DFT results

Task: estimate the TPSS result for Rb$_2$Mg$_8$YLuSb$_8$ (C2/m, no. 12).
Answer: harmonic mean of the directional hole effective masses 0.206 m0

Q: What does revPBE+D3 give for sulphur (S) (P3$_2$21, no. 154)?
A: The harmonic mean of the directional hole effective masses is 0.812 m0.

Q: What does DFT-r2SCAN give for barium aluminum tantalate (Ba$_2$AlTaO$_6$) (P4/mmm, no. 123) (+2% biaxial strain in the (001) plane, other dimensions held) (remark: doubtful)?
A: The harmonic mean of the directional hole effective masses is 1.422 m0.

Task: estimate the DFT-PBEsol result for Bi2FeAlO6 (R3) (remark: not the ground state; doubtful).
Answer: harmonic mean of the directional hole effective masses 3.967 m0

Task: estimate the SCAN result for KSbO$_2$ (R$\bar{3}$m, no. 166) (remark: doubtful: the gap is so narrow that the bands may be inverted).
Answer: harmonic mean of the directional hole effective masses 1.991 m0

Task: estimate the BLYP result for NiAs-type MgTe (P63/mmc).
Answer: harmonic mean of the directional hole effective masses 0.274 m0

Task: estimate the DFT-PBE result for SnGeSi2O8 (Cmm2).
Answer: harmonic mean of the directional hole effective masses 1.430 m0

Q: What does DFT-r2SCAN give for Ga$_5$Al$_3$S$_8$ (P3m1, no. 156) (on the lattice of Ga5Al3Se8)?
A: The harmonic mean of the directional hole effective masses is 1.462 m0.

Q: What does rVV10 give for ScGe$_2$SbS$_5$ (P3m1, no. 156)?
A: The harmonic mean of the directional hole effective masses is 1.325 m0.

Q: What does DFT-PBEsol give for MgInS$_2$I (P2/m, no. 10)?
A: The harmonic mean of the directional hole effective masses is 0.479 m0.

Q: What does DFT-PBEsol give for MgZnSi$_2$O$_6$ (Cm, no. 8) (remark: doubtful)?
A: The harmonic mean of the directional hole effective masses is 2.071 m0.

Task: estimate the DFT-PBE result for monoclinic sodium hydroxide (P2$_1$/m, no. 11) (+0.75% biaxial strain in the (010) plane) (remark: doubtful).
Answer: harmonic mean of the directional hole effective masses 1.357 m0

Task: estimate the GLLB-SC result for In2GaAlP4 (P-4m2) (-1% biaxial strain in the (001) plane).
Answer: harmonic mean of the directional hole effective masses 0.260 m0

Task: estimate the DFT-PBE result for Sr$_2$ScTaO$_6$ (P4/mmm, no. 123) (remark: doubtful).
Answer: harmonic mean of the directional hole effective masses 1.481 m0

Task: estimate the DFT-PBEsol result for an isolated sheet of Sn$_2$SSe$_3$.
Answer: harmonic mean of the directional hole effective masses 0.378 m0

Q: What does DFT-r2SCAN give for BST50 (BaSrTi$_2$O$_6$) (Fm$\bar{3}$m, no. 225) (+1% uniaxial strain along [110], other dimensions held) (remark: doubtful)?
A: The harmonic mean of the directional hole effective masses is 1.183 m0.